According to PET-OMat-S (machine-learned potential), Co6CuRuAl4 (space group I4mm) (remark: doubtful: the cell and its end members may not have kept one structure) has a ΔH_mix relative to Co3CuAl2 (P4mm) and Co3RuAl2 (P4mm) of 16.99 meV/atom.